Relaxed structures from a DFT study of interstitial C near the interface of SiO2 on Si(001) (model 2)

They can include metastable forms and reference structures, such as a clean host or a free molecule. Learned potentials proposed many of the starting structures, and made any amorphous part.

A periodic cell (CH6O84Si167, charge -2), relaxed in r2SCAN:
258
Lattice="12.1738 0 0 0 12.1738 0 0.0833 -0.0539 29.9199" pbc="T T T"
H 12.09 8.168 0.057
Si 9.057 6.945 0.237
Si 7.025 10.739 0.558
Si 4.102 5.234 0.673
O 7.84 7.93 0.677
Si 0.93 0.397 0.825
O 8.582 5.559 0.923
H 3.521 1.229 1.09
Si 10.06 3.001 1.085
O 3.846 6.784 1.059
Si 11.152 7.745 1.113
O 2.041 11.41 1.142
Si 4.907 1.75 1.221
Si 0.018 4.088 1.236
Si 10.908 11.629 1.258
O 2.976 9.088 1.875
Si 7.307 8.836 1.964
Si 6.137 0.044 2.226
Si 8.73 4.577 2.235
Si 1.131 2.321 2.301
Si 4.732 3.747 2.374
Si 3.532 7.641 2.42
Si 9.913 1.141 2.473
Si 12.051 6.059 2.477
Si 10.985 9.65 2.475
Si 2.506 10.55 2.459
Si 6.736 4.264 3.534
Si 5.578 7.994 3.511
Si 7.925 0.654 3.639
Si 9.024 9.182 3.634
Si 4.341 11.485 3.622
Si 2.953 2.988 3.684
Si 1.794 6.667 3.715
Si 10.261 5.451 3.822
Si 0.63 10.213 3.834
Si 11.636 1.8 3.875
Si 6.118 6.116 4.892
Si 3.667 1.15 4.982
Si 7.299 2.469 4.989
Si 4.928 9.702 5.022
Si 8.485 10.988 5.026
Si 2.384 4.821 5.052
Si 9.639 7.339 5.051
Si 0.038 12.096 5.138
Si 10.957 3.645 5.158
Si 1.213 8.423 5.178
Si 4.28 5.464 6.306
Si 1.881 0.555 6.428
Si 5.477 1.817 6.352
Si 9.1 3.023 6.429
Si 7.851 6.693 6.401
Si 11.496 7.879 6.45
Si 3.092 9.088 6.413
Si 6.694 10.354 6.41
Si 10.326 11.531 6.418
Si 0.604 4.257 6.486
Si 6.083 0.005 7.747
Si 4.865 3.645 7.719
Si 3.663 7.25 7.739
Si 9.726 1.188 7.773
Si 1.232 2.389 7.778
Si 8.487 4.863 7.765
Si 12.132 6.075 7.821
Si 7.281 8.523 7.769
Si 10.931 9.722 7.796
Si 2.465 10.912 7.785
Si 7.908 0.575 9.123
Si 11.567 1.778 9.133
Si 3.05 3.034 9.118
Si 6.673 4.227 9.123
Si 1.821 6.701 9.125
Si 5.457 7.891 9.107
Si 9.103 9.118 9.146
Si 0.607 10.332 9.135
Si 4.273 11.576 9.124
Si 10.302 5.45 9.156
Si 4.861 9.729 10.441
Si 3.632 1.207 10.506
Si 7.273 2.376 10.479
Si 10.914 3.598 10.482
Si 2.418 4.861 10.469
Si 6.082 6.074 10.46
Si 9.714 7.3 10.504
Si 1.208 8.518 10.511
Si 8.525 10.953 10.514
Si 12.179 12.137 10.532
Si 9.098 2.945 11.838
Si 0.569 4.253 11.803
Si 4.259 5.476 11.81
Si 7.894 6.677 11.847
Si 3.048 9.184 11.828
Si 6.667 10.329 11.804
Si 1.818 0.609 11.91
Si 5.458 1.784 11.869
Si 11.536 7.916 11.873
Si 10.357 11.536 11.91
Si 8.505 4.799 13.128
Si 3.683 7.345 13.121
Si 1.153 2.471 13.203
Si 4.882 3.661 13.183
Si 12.094 6.051 13.173
Si 7.328 8.554 13.172
Si 5.982 12.075 13.217
Si 9.695 1.156 13.283
Si 10.976 9.716 13.307
Si 2.431 10.941 13.295
Si 1.804 6.755 14.366
Si 7.815 0.41 14.539
Si 3.024 3.093 14.48
Si 6.726 4.239 14.538
Si 10.276 5.33 14.539
Si 5.511 7.949 14.504
Si 11.509 1.89 14.63
Si 9.124 9.072 14.628
Si 0.628 10.349 14.705
Si 4.22 11.521 14.737
Si 2.595 5.049 15.705
Si 7.221 2.285 15.756
Si 6.37 6.199 15.823
Si 3.533 1.318 15.912
Si 9.419 7.07 15.85
Si 1.176 8.383 15.943
Si 12.179 0.096 15.97
Si 10.962 3.673 16.133
Si 4.841 9.588 16.099
Si 8.442 10.838 16.061
O 7.875 6.671 16.438
Si 9.116 2.028 17.019
Si 0.695 4.649 17.003
Si 4.267 6.08 17.033
Si 5.408 1.989 17.111
Si 11.493 7.381 17.108
Si 10.113 12.135 17.107
Si 1.721 0.968 17.349
Si 3.216 8.243 17.278
Si 6.728 9.977 17.529
O 12.215 6.024 17.696
C 10.107 3.336 17.759
O 5.35 3.382 17.964
O 5.668 0.839 18.215
H 2.185 12.058 18.256
O 11.252 8.347 18.4
Si 1.481 3.095 18.524
O 9.553 4.253 18.716
Si 4.322 4.416 18.662
O 3.012 8.544 18.898
O 2.976 3.583 19.015
Si 6.011 11.66 18.991
Si 7.268 8.435 19.334
Si 10.485 11.661 19.347
O 8.808 7.847 19.373
O 6.25 7.169 19.548
O 9.762 10.216 19.5
Si 10.19 8.675 19.553
O 4.624 11.204 19.715
O 12.061 11.628 19.816
O 0.634 3.056 19.91
O 8.081 2.356 20.002
Si 9.119 3.604 20.149
O 4.974 4.906 20.071
O 7.108 12.036 20.136
O 9.71 0.383 20.453
Si 2.934 8.284 20.491
H 7.097 9.284 20.542
Si 8.198 0.897 20.72
Si 5.392 6.348 20.66
O 2.35 12.128 20.789
O 1.434 7.84 20.902
O 10.398 3.049 20.979
O 4.042 7.197 20.987
O 10.956 8.489 20.951
Si 3.668 11.187 21.003
O 8.373 4.705 21.084
Si 0.757 12.062 21.121
Si 11.965 2.775 21.234
O 3.217 9.665 21.276
O 0.169 1.274 21.709
Si 12.203 7.807 21.697
O 11.773 6.254 21.806
O 6.289 6.005 21.983
H 8.009 0.992 22.172
O 0.633 10.94 22.258
O 4.543 11.664 22.271
Si 7.375 4.847 22.351
O 0.191 3.75 22.46
O 6.662 3.417 22.712
Si 12.042 5.223 23.004
O 0.12 8.574 23.14
Si 12.232 10.152 23.521
O 5.006 1.572 23.714
O 8.211 5.247 23.693
Si 4.611 0.01 23.785
O 1.16 5.794 23.77
O 10.723 10.694 23.782
Si 6.162 2.637 24.048
O 10.813 5.303 24.038
O 3.157 11.944 24.46
O 9.57 3.172 24.746
Si 9.435 4.788 24.657
O 5.718 11.409 24.661
O 7.362 1.834 24.8
O 0.992 10.449 24.825
O 8.215 10.641 24.765
O 5.604 6.364 24.948
O 5.535 3.744 25.04
O 3.26 5.175 25.021
O 6.333 8.88 24.965
Si 9.744 11.074 25.012
O 9.699 0.52 25.211
Si 1.683 5.389 25.224
Si 8.859 1.894 25.43
Si 6.742 10.393 25.361
Si 4.776 5.082 25.484
Si 2.388 10.961 25.481
O 0.996 3.966 25.634
Si 6.054 7.597 25.888
O 3.324 9.697 25.874
O 9.248 5.443 26.13
O 1.333 6.608 26.235
O 10.311 10.157 26.218
O 2.915 2.43 26.624
O 7.386 7.221 26.721
O 0.453 1.543 26.823
Si 1.378 2.898 26.8
O 4.864 7.904 26.94
O 2.122 11.715 26.882
O 8.772 2.194 27.013
O 6.702 10.526 26.992
O 4.77 5.144 27.1
H 3.629 2.674 27.225
Si 8.294 6.017 27.303
Si 3.741 9.002 27.288
O 12.029 8.495 27.498
Si 1.11 7.431 27.615
Si 11.12 9.858 27.576
Si 0.893 0.213 27.678
O 7.327 4.8 27.786
O 2.436 8.313 27.947
O 11.984 11.203 27.853
O 5.441 2.911 28.084
O 1.109 3.69 28.165
Si 5.787 4.5 28.163
O 5.531 0.292 28.255
O 4.43 10.066 28.307
Si 5.856 10.865 28.368
O 9.271 0.129 28.497
Si 8.883 1.702 28.535
O 9.153 6.607 28.542
O 0.932 6.281 28.758
O 9.992 9.767 28.756
Si 5.873 1.667 29.052
O 1.272 0.724 29.168
O 7.467 1.828 29.299
Si 1.306 4.781 29.323
O 9.897 2.628 29.385
O 5.487 5.129 29.609
Si 9.387 11.074 29.595
O 2.888 4.704 29.734

A periodic cell (CH6O84Si167, charge -2), relaxed in r2SCAN:
258
Lattice="12.1738 0 0 0 12.1738 0 0.0833 -0.0539 29.9199" pbc="T T T"
H 12.091 8.164 0.041
Si 9.052 6.949 0.22
Si 7.02 10.75 0.542
Si 4.095 5.245 0.671
O 7.838 7.94 0.659
Si 0.927 0.412 0.819
O 8.574 5.569 0.917
H 3.517 1.239 1.095
Si 10.052 3.015 1.085
O 3.845 6.797 1.053
Si 11.147 7.752 1.095
O 2.038 11.423 1.131
Si 4.903 1.762 1.218
Si 0.013 4.1 1.218
Si 10.903 11.645 1.25
Si 7.305 8.845 1.948
O 2.977 9.101 1.866
Si 6.135 0.054 2.216
Si 8.723 4.591 2.232
Si 1.128 2.337 2.294
Si 4.727 3.759 2.372
Si 3.529 7.654 2.413
Si 2.503 10.563 2.448
Si 9.91 1.154 2.47
Si 12.046 6.068 2.465
Si 10.979 9.659 2.457
Si 6.731 4.275 3.534
Si 5.576 8.002 3.503
Si 7.922 0.664 3.632
Si 9.02 9.189 3.619
Si 4.34 11.496 3.614
Si 2.95 3 3.683
Si 1.789 6.677 3.705
Si 10.258 5.462 3.816
Si 0.625 10.222 3.818
Si 11.634 1.816 3.869
Si 6.114 6.128 4.893
Si 3.671 1.161 4.977
Si 7.3 2.481 4.985
Si 2.384 4.837 5.049
Si 9.634 7.352 5.045
Si 4.926 9.713 5.014
Si 8.482 10.995 5.015
Si 0.04 12.107 5.121
Si 10.957 3.66 5.156
Si 1.203 8.433 5.164
Si 5.481 1.829 6.35
Si 4.28 5.475 6.309
Si 1.882 0.563 6.416
Si 9.1 3.035 6.427
Si 7.848 6.706 6.402
Si 11.491 7.885 6.441
Si 3.084 9.095 6.396
Si 6.694 10.36 6.404
Si 10.331 11.539 6.4
Si 0.607 4.269 6.484
Si 6.087 0.011 7.744
Si 4.871 3.652 7.723
Si 3.656 7.269 7.735
Si 9.738 1.192 7.758
Si 1.242 2.397 7.77
Si 8.492 4.876 7.767
Si 12.136 6.087 7.821
Si 7.274 8.536 7.774
Si 10.93 9.731 7.783
Si 2.465 10.918 7.772
Si 7.925 0.575 9.107
Si 11.58 1.777 9.12
Si 3.057 3.03 9.123
Si 6.678 4.245 9.126
Si 1.824 6.713 9.128
Si 5.438 7.92 9.113
Si 9.107 9.126 9.139
Si 0.61 10.331 9.121
Si 4.272 11.576 9.117
Si 10.313 5.459 9.158
Si 3.648 1.194 10.508
Si 7.299 2.379 10.453
Si 10.944 3.597 10.469
Si 2.432 4.869 10.457
Si 6.066 6.104 10.453
Si 9.724 7.315 10.499
Si 1.208 8.532 10.516
Si 4.839 9.755 10.473
Si 8.531 10.956 10.515
Si 12.197 12.137 10.518
Si 5.495 1.779 11.842
Si 9.117 2.962 11.813
Si 0.598 4.242 11.8
Si 4.257 5.483 11.814
Si 7.875 6.741 11.817
Si 6.661 10.368 11.815
Si 1.843 0.551 11.916
Si 11.543 7.921 11.882
Si 3.025 9.185 11.873
Si 10.383 11.528 11.899
Si 8.466 4.843 13.047
Si 4.925 3.646 13.139
Si 3.648 7.33 13.146
Si 9.754 1.177 13.249
Si 1.255 2.447 13.168
Si 12.114 6.04 13.162
Si 7.29 8.601 13.187
Si 10.983 9.723 13.332
Si 6.015 12.111 13.252
Si 2.407 10.914 13.397
Si 10.213 5.447 14.435
Si 1.809 6.66 14.421
Si 11.626 1.875 14.548
Si 3.143 2.992 14.476
Si 6.731 4.278 14.503
Si 5.48 7.933 14.505
Si 7.874 0.495 14.555
Si 9.078 9.207 14.626
Si 0.585 10.261 14.847
Si 4.268 11.48 14.778
Si 2.718 4.924 15.666
Si 7.364 2.408 15.76
Si 6.347 6.195 15.827
Si 9.335 7.188 15.776
Si 10.852 3.679 15.866
Si 12.153 0.14 16.046
Si 3.675 1.27 15.983
Si 1.102 8.16 16.088
Si 4.818 9.526 16.125
Si 8.473 10.982 16.137
O 7.845 6.716 16.41
C 11.816 4.745 17.007
Si 4.302 5.972 17.061
Si 11.257 7.236 17.139
Si 10.078 0.278 17.244
Si 5.606 1.977 17.171
Si 9.24 2.568 17.156
Si 1.781 0.978 17.349
Si 3.193 8.107 17.316
Si 1.36 5.099 17.518
Si 6.736 9.943 17.516
O 10.947 5.651 17.637
O 5.568 3.363 18.038
O 6.05 0.845 18.249
H 2.176 12.045 18.261
Si 1.717 3.087 18.55
O 11.29 8.063 18.541
O 8.943 3.306 18.618
Si 4.435 4.3 18.729
O 3.048 8.495 18.918
Si 6.049 11.599 19
O 3.25 3.254 19.148
O 9.895 10.168 19.19
Si 7.265 8.421 19.352
Si 10.492 11.658 19.397
O 6.251 7.142 19.499
O 8.811 7.87 19.507
Si 10.229 8.65 19.581
O 4.567 11.358 19.629
O 0.693 2.974 19.823
O 12.07 11.659 19.843
O 5.013 4.893 20.126
Si 8.911 3.191 20.226
O 7.102 11.701 20.239
Si 2.971 8.29 20.515
H 6.999 9.238 20.561
O 9.682 0.059 20.688
O 7.936 1.977 20.656
Si 5.423 6.355 20.66
O 2.347 -0.014 20.801
O 10.406 2.895 20.759
O 8.31 4.49 21.008
O 4.082 7.206 21.023
O 1.466 7.905 20.977
O 10.996 8.684 20.998
Si 3.681 11.242 20.965
Si 8.148 0.431 21.061
Si 11.967 2.767 21.126
Si 0.765 12.095 21.149
O 3.295 9.701 21.23
O 0.186 1.313 21.726
Si 12.212 7.911 21.731
O 11.709 6.379 21.814
O 6.379 6.037 21.945
O 4.568 11.712 22.23
O 0.081 3.836 22.297
Si 7.379 4.803 22.306
O 0.653 10.981 22.296
H 7.944 0.227 22.499
O 6.585 3.453 22.755
Si 12.01 5.278 22.942
O 0.131 8.626 23.199
O 8.272 5.225 23.603
Si 12.229 10.207 23.558
O 4.98 1.583 23.742
O 1.169 5.766 23.699
Si 4.607 0.017 23.762
O 10.713 10.742 23.787
O 10.84 5.312 24.045
Si 6.124 2.655 24.084
O 3.151 11.933 24.425
Si 9.449 4.789 24.628
O 5.713 11.407 24.63
O 9.577 3.174 24.734
O 7.348 1.862 24.809
O 8.207 10.639 24.766
O 6.323 8.881 24.945
O 0.967 10.507 24.872
O 3.245 5.213 25.012
O 5.613 6.35 24.955
Si 9.728 11.093 25.019
O 5.496 3.737 25.1
O 9.671 0.535 25.226
Si 1.659 5.397 25.177
Si 6.728 10.394 25.346
Si 8.845 1.916 25.434
Si 4.75 5.094 25.503
Si 2.392 10.988 25.486
O 0.983 3.972 25.601
Si 6.052 7.602 25.876
O 3.319 9.714 25.866
O 9.215 5.449 26.092
O 1.283 6.619 26.179
O 10.303 10.173 26.217
O 2.922 2.466 26.565
O 7.386 7.246 26.715
O 0.46 1.552 26.806
Si 1.381 2.911 26.767
O 4.859 7.913 26.922
O 2.158 11.754 26.888
O 8.766 2.228 27.014
O 6.674 10.535 26.976
O 4.73 5.167 27.119
H 3.628 2.652 27.193
Si 8.28 6.024 27.282
Si 3.733 9.005 27.273
O 12.018 8.501 27.479
Si 1.093 7.43 27.574
Si 11.124 9.872 27.565
Si 0.904 0.23 27.669
O 7.3 4.816 27.762
O 12.006 11.208 27.834
O 2.426 8.301 27.909
O 5.426 2.921 28.079
O 1.128 3.694 28.14
O 5.509 0.3 28.248
Si 5.766 4.512 28.159
O 4.416 10.063 28.303
Si 5.838 10.872 28.358
O 9.27 0.147 28.483
Si 8.874 1.718 28.531
O 9.147 6.597 28.526
O 0.922 6.279 28.715
O 10 9.787 28.751
Si 5.859 1.676 29.044
O 1.266 0.745 29.162
O 7.454 1.831 29.288
Si 1.303 4.787 29.299
O 9.882 2.645 29.385
O 5.484 5.131 29.613
Si 9.385 11.093 29.583
O 2.88 4.721 29.731

A periodic cell (CH6O84Si167, charge -1, net moment 1 μB), relaxed in r2SCAN:
258
Lattice="12.1738 0 0 0 12.1738 0 0.0833 -0.0539 29.9199" pbc="T T T"
H 12.101 8.182 0.067
Si 9.061 6.953 0.231
Si 7.023 10.74 0.553
Si 4.098 5.236 0.667
O 7.835 7.923 0.686
Si 0.926 0.399 0.822
O 8.6 5.564 0.923
H 3.52 1.225 1.103
Si 10.054 3 1.088
O 3.838 6.784 1.059
Si 11.153 7.754 1.111
O 2.035 11.412 1.147
Si 4.905 1.751 1.22
Si 0.015 4.093 1.234
Si 10.901 11.633 1.262
O 2.968 9.088 1.885
Si 7.3 8.838 1.959
Si 6.134 0.045 2.22
Si 8.725 4.582 2.231
Si 1.122 2.324 2.302
Si 4.727 3.749 2.371
Si 3.523 7.639 2.418
Si 9.908 1.142 2.479
Si 12.044 6.063 2.476
Si 10.979 9.652 2.48
Si 2.5 10.553 2.461
Si 6.729 4.268 3.534
Si 5.569 7.994 3.512
Si 7.918 0.656 3.64
Si 9.016 9.186 3.635
Si 4.338 11.486 3.621
Si 2.946 2.994 3.68
Si 1.784 6.669 3.715
Si 10.258 5.452 3.825
Si 0.624 10.217 3.837
Si 11.632 1.803 3.876
Si 6.116 6.119 4.899
Si 3.661 1.153 4.979
Si 7.294 2.472 4.992
Si 4.922 9.705 5.026
Si 8.475 10.991 5.03
Si 2.377 4.824 5.051
Si 9.626 7.343 5.051
Si 0.031 12.1 5.137
Si 10.955 3.646 5.159
Si 1.206 8.424 5.178
Si 5.471 1.82 6.35
Si 4.276 5.464 6.304
Si 1.876 0.557 6.424
Si 9.096 3.026 6.429
Si 7.843 6.698 6.409
Si 11.486 7.882 6.444
Si 3.086 9.087 6.413
Si 6.686 10.355 6.417
Si 10.319 11.534 6.416
Si 0.601 4.26 6.486
Si 6.074 0.01 7.749
Si 4.863 3.646 7.717
Si 3.661 7.251 7.738
Si 9.721 1.19 7.772
Si 1.23 2.393 7.778
Si 8.482 4.865 7.766
Si 12.125 6.077 7.82
Si 7.274 8.526 7.776
Si 10.922 9.723 7.795
Si 2.462 10.915 7.783
Si 7.902 0.578 9.121
Si 11.564 1.778 9.13
Si 3.046 3.035 9.12
Si 6.671 4.228 9.123
Si 1.816 6.7 9.121
Si 5.451 7.89 9.112
Si 9.098 9.119 9.149
Si 0.604 10.33 9.132
Si 4.264 11.579 9.13
Si 10.299 5.451 9.157
Si 4.853 9.732 10.446
Si 3.628 1.211 10.513
Si 7.271 2.379 10.48
Si 10.915 3.597 10.479
Si 2.416 4.865 10.468
Si 6.082 6.075 10.464
Si 9.712 7.301 10.502
Si 1.207 8.517 10.507
Si 8.519 10.954 10.514
Si 12.178 12.139 10.527
Si 9.098 2.944 11.838
Si 0.567 4.254 11.802
Si 4.258 5.477 11.811
Si 7.893 6.676 11.846
Si 3.043 9.182 11.832
Si 6.662 10.328 11.806
Si 1.812 0.608 11.914
Si 5.459 1.784 11.871
Si 11.535 7.914 11.868
Si 10.357 11.533 11.906
Si 8.505 4.8 13.128
Si 3.684 7.345 13.124
Si 1.149 2.476 13.208
Si 4.883 3.66 13.181
Si 12.098 6.052 13.173
Si 7.325 8.553 13.171
Si 5.981 12.073 13.216
Si 9.7 1.154 13.281
Si 10.976 9.715 13.307
Si 2.43 10.942 13.301
Si 1.805 6.754 14.367
Si 7.819 0.404 14.531
Si 3.026 3.092 14.481
Si 6.729 4.237 14.537
Si 10.28 5.333 14.536
Si 5.512 7.948 14.506
Si 11.51 1.888 14.635
Si 9.12 9.071 14.627
Si 0.627 10.345 14.709
Si 4.223 11.517 14.738
Si 7.231 2.281 15.749
Si 2.603 5.05 15.704
Si 6.374 6.196 15.824
Si 9.424 7.071 15.849
Si 3.538 1.317 15.91
Si 1.18 8.38 15.945
Si 12.186 0.097 15.972
Si 10.977 3.679 16.13
Si 4.844 9.587 16.103
Si 8.443 10.832 16.06
O 7.881 6.664 16.431
Si 9.109 2.013 17.047
Si 0.705 4.648 17.01
Si 4.272 6.08 17.036
Si 5.416 1.985 17.106
Si 11.498 7.382 17.111
Si 10.126 12.119 17.103
Si 3.219 8.242 17.284
Si 1.728 0.962 17.351
Si 6.731 9.974 17.534
C 10.116 3.328 17.749
O 12.22 6.024 17.694
O 5.367 3.385 17.946
O 5.672 0.833 18.206
H 2.192 12.046 18.25
O 11.252 8.348 18.397
Si 1.49 3.09 18.529
O 9.566 4.251 18.701
Si 4.336 4.41 18.659
O 3.013 8.54 18.899
O 2.993 3.568 19
Si 6.013 11.66 18.995
Si 7.272 8.428 19.336
O 8.811 7.84 19.367
Si 10.487 11.651 19.351
O 6.25 7.166 19.541
O 9.759 10.21 19.501
Si 10.192 8.669 19.556
O 4.627 11.204 19.715
O 12.064 11.624 19.81
O 0.648 3.057 19.913
O 8.092 2.357 19.982
Si 9.129 3.607 20.14
O 4.985 4.899 20.065
O 7.113 12.041 20.132
O 9.713 0.383 20.446
Si 2.936 8.278 20.495
H 7.101 9.281 20.541
Si 8.204 0.904 20.715
Si 5.396 6.343 20.659
O 2.352 12.12 20.784
O 1.436 7.838 20.903
O 10.408 3.049 20.966
O 4.043 7.186 20.981
O 10.959 8.483 20.95
Si 3.671 11.184 21.006
O 8.379 4.704 21.074
Si 0.759 12.056 21.119
Si 11.972 2.773 21.235
O 3.226 9.659 21.276
O 0.171 1.269 21.702
Si 12.205 7.802 21.701
O 11.777 6.249 21.807
O 6.297 6.004 21.977
H 8.016 1.008 22.165
Si 7.384 4.846 22.346
O 0.631 10.934 22.254
O 4.543 11.662 22.272
O 0.193 3.745 22.462
O 6.67 3.417 22.708
Si 12.047 5.22 23.006
O 0.119 8.571 23.142
Si 12.232 10.15 23.522
O 5.009 1.574 23.709
O 8.222 5.248 23.685
Si 4.612 0.013 23.786
O 1.167 5.791 23.769
O 10.723 10.694 23.784
Si 6.166 2.638 24.044
O 10.822 5.301 24.043
O 3.158 11.948 24.462
Si 9.441 4.79 24.656
O 5.718 11.415 24.665
O 7.365 1.834 24.797
O 9.572 3.174 24.752
O 0.993 10.45 24.823
O 8.216 10.644 24.77
O 5.609 6.366 24.945
O 5.539 3.745 25.037
O 3.263 5.174 25.027
O 6.332 8.885 24.966
Si 9.746 11.076 25.014
O 9.701 0.522 25.216
Si 1.685 5.386 25.224
Si 8.859 1.896 25.43
Si 6.742 10.397 25.361
Si 4.782 5.084 25.481
Si 2.388 10.962 25.479
O 1 3.962 25.634
Si 6.054 7.6 25.886
O 3.325 9.7 25.875
O 9.248 5.447 26.128
O 1.33 6.602 26.239
O 10.313 10.162 26.223
O 2.906 2.412 26.646
O 7.385 7.226 26.723
O 0.446 1.541 26.827
Si 1.372 2.895 26.802
O 4.864 7.903 26.939
O 2.119 11.713 26.883
O 8.765 2.196 27.015
O 6.701 10.531 26.995
O 4.777 5.145 27.099
H 3.628 2.695 27.218
Si 8.296 6.023 27.3
Si 3.74 9 27.285
O 12.027 8.493 27.503
Si 1.109 7.43 27.614
Si 11.122 9.858 27.577
Si 0.891 0.212 27.678
O 7.335 4.806 27.797
O 2.435 8.312 27.947
O 11.985 11.201 27.868
O 5.449 2.915 28.087
O 1.096 3.693 28.165
Si 5.794 4.505 28.163
O 5.522 0.292 28.263
O 4.428 10.061 28.311
Si 5.848 10.865 28.363
O 9.277 0.133 28.5
Si 8.879 1.704 28.535
O 9.156 6.617 28.54
O 0.931 6.286 28.765
O 9.992 9.766 28.761
Si 5.872 1.668 29.049
O 1.27 0.727 29.17
O 7.466 1.816 29.307
Si 1.302 4.783 29.318
O 9.886 2.634 29.392
O 5.486 5.131 29.611
Si 9.387 11.075 29.59
O 2.883 4.697 29.737
